First-principles data

According to HSE06 ΔSCF on r2SCAN+rVV10 geometries, a Hf atom (in C9H17HfN2; bonded to 2 N and 5 C, and to 2 O of the surface) of the adsorbed product of the step O-H* + HfCp(NMe2)3 → O-Hf(C5H5)(NMe2)2* + HNMe2 on hydroxylated monoclinic HfO2(-111), with 2.3 terminal OH and 2.3 bridging OH per nm² (coverage 0.76 per nm²) (remark: its lab check passed, but had no case like this; the product may have lower forms; less sure for a transition metal in a compound) has a Hf 4f7/2 CLS relative to the substrate component of -0.30 eV.